According to r²SCAN+U, SrCa7Mn7TiO23 (P1) has a Ti magnetic moment of 0.04 μB.
At the r2SCAN level, GaNi₉Mn₂ (P4/mmm) shows a Mn magnetic moment of 3.53 μB and a Ga magnetic moment of -0.04 μB.
At the r²SCAN+rVV10 level, ZrPu₃Rb₄S₈ (R3̄m) shows a Pu magnetic moment of 4.86 μB and a Zr magnetic moment of 0.19 μB.
According to r²SCAN+U, CeTiF6 (Immm) has a Ce magnetic moment of 0.94 μB and a Ti magnetic moment of 0.72 μB.
According to r2SCAN, CrV₃Ti₂ (R3̄m) has a Ti magnetic moment of 0.34 μB, a V magnetic moment of 0.65 μB and a Cr magnetic moment of -1.39 μB.
According to r²SCAN+rVV10, InGa2UBr8 (P2/m) has a U magnetic moment of 2.73 μB.
At the r²SCAN+rVV10 level, Pu₃CrK₃S₈ (R3̄m) shows a Cr magnetic moment of 2.90 μB and a Pu magnetic moment of 4.51 μB.
According to r2SCAN, U₂PaNiS₅ (Cmc2₁) has a Ni magnetic moment of -0.09 μB and a Pa magnetic moment of 0.75 μB.
At the r²SCAN+U level, Rb3WF8 (Cmc21) shows a W magnetic moment of 0.48 μB.
According to r2SCAN, Rh₆FeNb (P4/mmm) has a Nb magnetic moment of -0.06 μB and a Fe magnetic moment of 3.43 μB.
According to r2SCAN, CoFe₇ (P4/mmm) has a Co magnetic moment of 1.93 μB.
At the r2SCAN level, Eu₂ZnB₂O₆ (C2/m) shows a Eu magnetic moment of 6.78 μB.
At the r2SCAN level, Ga₂SrBa₈ (C2/m) shows a Sr magnetic moment of 0.08 μB and a Ga magnetic moment of 0.11 μB.
At the r²SCAN+U level, CrSr₂O₄Cl (Pbcm) shows a Cr magnetic moment of 0.77 μB.
According to r2SCAN, GaPd₅Mn₂ (Pbam) has a Mn magnetic moment of 4.18 μB and a Ga magnetic moment of -0.04 μB.
At the r2SCAN level, CrNi12Sb3 (P4/mmm) shows a Cr magnetic moment of 2.65 μB.